Calculated properties

We ran LAK on r²SCAN geometries on a Ga atom (neighbours O at 1.81, 1.93, 1.99 and 2.32 Å; H at 1.68 Å; nearest metal Zn at 3.10 Å; 1.68 Å from the defect) at an O vacancy holding one H (charge 0; as H on metal; the missing O was bonded to 3 Ga; nearest metals Ga at 1.7 Å, Ga at 1.9 Å, Ga at 2.2 Å, Ga at 3.0 Å and Zn at 3.4 Å) in amorphous InGaZnO4 (cooled at 3 K/ps) (remark: a learned potential made the glass; this form is never the stable one in HSE06) and found that its net s spin on the atom (in its PAW sphere) is 0.025 electrons, its net p spin on the atom (in its PAW sphere) is 0.039 electrons and its net d spin on the atom (in its PAW sphere) is 0.008 electrons.